Simulation summary

We ran HSE06 hybrid DFT on the Fe4Pt2Pd3 (100) surface [C2/m] (8.0 Å thick) and found that its N(E) within ~0.2 eV of E_F is 0.336 states/eV per atom, its near-E_F spin polarization is -31.61 % and its maximum site-projected spin moment is 3.611 μ_B. We ran r2SCAN meta-GGA on the Rb2MgCl2I2 (100) surface [I4/mmm] (7.6 Å thick) and found that its E_vac − E_VBM is 5.44 eV.